Simulation summary

RPBE//rev-vdW-DF2 predicts that the reaction IrF* → Ir* + F* on Ir(211) precovered with 7.3 CO per nm² (1.09 nm² cell) (remark: this method puts whole depositions too far uphill; the layer rearranges into a higher form than its reference, and a lower one may exist; the layer rearranges into a lower form than its reference; the layer has a lower arrangement that the search missed) has a ΔEr (each adsorbed species calculated separately) of 0.65 eV.
r2SCAN predicts that V_O defect in amorphous In-Ga-Zn oxide, In/Ga/Zn = 3/2/1 (174-atom sample no. 3, Fermi level at the conduction band minimum, against ½O2) (remark: a learned potential made the glass; not checked against measurements) has a site-minimum formation energy, charge +2 of 1.72 eV and a site-minimum formation energy, charge 0 of 2.87 eV.
transition-state theory on HSE06-D3(BJ)//r2SCAN+rVV10 predicts that the reaction O-[C3H9Si]* + Ru(EtCp)2 → O-Ru(EtCp)* + [C3H9Si]EtCp (Ru(EtCp)2 = bis(ethylcyclopentadienyl)ruthenium) at a full inhibitor layer of (dimethylamino)trimethylsilane (bound by SiMe3(NMe2) + H* → SiC3H9* + C2H7N; 3.4 per nm²) on amorphous InGaZnO₄ surface bearing 6.9 OH groups per nm² (1.16 nm² cell, gas at 10 Pa) (remark: not checked against measurements; crowded by its periodic images; from a constrained structure, not a true saddle; one patch of a glass that a learned potential made; the slab has a lower form; with estimated vibrations) has a log10 of the rate constant from the adsorbed state in s⁻¹ at 250 °C of -51.3.
rev-vdW-DF2 gives B₂H₆ adsorbate on the clean (111) surface of rhodium (coverage 1.01 per nm², reacted: split into B2H5 (on Rh) and H (on Rh), 2 B-H bonds opened) (remark: the same calculation in r2SCAN+rVV10 missed its lab check) a reactive chemisorption energy, gas-phase reference (negative = exothermic) of -2.81 eV.
rev-vdW-DF2//r2SCAN+rVV10 gives the clean NiAl(110) surface after uptake of 26.0 H atoms/nm² (0.92 nm² cell) (remark: a rebuilt layer, which a real surface needn't reach; r2SCAN+rVV10 missed its lab check on level shifts) a surface work function of 4.71 eV and a ΔΦ relative to the unmodified surface of -0.17 eV.
r2SCAN+rVV10 gives single Au atom on freestanding pristine hexagonal bilayer SiO₂ (where it lands, in a periodic sheet of 84 atoms) a HOMO energy referenced to vacuum at the atom-bearing face of -5.92 eV and a lowest unoccupied level relative to vacuum on the atom side of -4.70 eV.
transition-state theory on rev-vdW-DF2//r2SCAN+rVV10 predicts that the reaction SiH2(g) + H* → SiH3* (insertion in a surface bond) at a surface C atom on 4H-SiC (000-1) surface with all dangling bonds capped by H (0.98 nm² cell) (remark: not checked against measurements) has a log10 of the rate constant in s⁻¹ from the adsorbed state at 1100 °C of 10.2 and a log10 of the rate constant in s⁻¹ from the adsorbed state at 1350 °C of 10.5.
optB88-vdW//rev-vdW-DF2 gives H2 adsorbed on Si-terminated CoSi2(111) (remark: the same calculation in rev-vdW-DF2 missed its lab check) an adsorption energy (negative values indicate binding) of -0.06 eV.
rev-vdW-DF2 predicts that solid CH3BCl5NSi (SMILES CN(B(Cl)Cl)[Si](Cl)(Cl)Cl) (molecular crystal, space group P21/m, 2 formula units per primitive cell) has a ρ of 1.894 g/cm^3, a cell edge length parallel to the unique axis of 6.801 angstrom and a lowest optical phonon frequency at Γ of 32 cm^-1.
DD-PBE0 on r2SCAN geometries gives a single interstitial Be atom in a-Si₃N₄ (charge 0, mean over cells) (remark: not checked against measurements; a learned potential made the glass; the guest binds to a flaw of the glass in some cells; a lower path may be missing) an activation barrier for moving 10 Å from the ground-state site of 3.20 eV.
transition-state theory on r2SCAN+rVV10 predicts that the reaction [C4H7O]* + HfI4 → I* + [C4H7O]HfI3* at a full inhibitor layer of butanal (bound by butanal → C4H7O* + ½ H2; 4.0 per nm²) on clean W(110) surface (1.48 nm² cell, gas at 10 Pa) (remark: not checked against measurements; a product has no bond to the surface, and might desorb; from a constrained structure, not a true saddle; the product can fall back, so it assumes a further step that takes 1 s; the top may be a constrained point on the way into the layer; with estimated vibrations) has a log10(r_net / s⁻¹) per site at 150 °C, competing reactions neglected of -5.3, a log10(r_net / s⁻¹) per site at 250 °C, competing reactions neglected of -7.0 and a log10(r_net / s⁻¹) per site at 350 °C, competing reactions neglected of -8.2.
r2SCAN predicts that a Ga atom (bonded to 4 O; 3.68 Å from the defect) at interstitial H (charge -1; as H on metal; nearest metals In at 1.9 Å, In at 2.0 Å, In at 2.8 Å, In at 3.1 Å and In at 3.4 Å) in amorphous In-Ga-Zn-O (In:Ga:Zn = 2:2:1) (remark: not checked against measurements; a learned potential made the glass; usually not the lowest form at this charge; without the cell's charged background, about 0.2 eV higher per unit of positive charge; with the core hole its sign may differ) has an initial-state Ga 1s core-level binding energy shift relative to the Ga average in the defect-free film of -0.24 eV and an initial-state gallium 1s core-electron binding energy minus that of the same atom without the defect of -0.10 eV.